Simulation summary

SnPt2MoSe8 in P2/m was studied in r2SCAN+rVV10, where its volume equals 23 Å³/atom. Fe4CoIn2 in R-3m (-1.5% uniaxial strain along [0001]) was studied in PET-OMat-S (machine-learned potential), where its volume equals 14 Å³/atom. MoW2Se3Te3 in P3m1 was studied in SCAN+rVV10, where its volume equals 23 Å³/atom. Within r2SCAN, ordered Hf0.75Ti0.25Fe in P4/mmm is found to have a volume of 15 Å³/atom.